According to DFT-r2SCAN, Nb2Ni9Al in P4/mmm, No. 123 has a bulk modulus of 219 GPa. At the r2SCAN+U shifted to the HSE06 gap level, Zn2CoWO6 in R3 shows a refractive index at long wavelengths of 2.24, an electronic permittivity of 5.03, a refractive index at 589 nm of 2.34, a birefringence at long wavelengths of 0.044, a birefringence at 589 nm of 0.052 and a Abbe number of 16.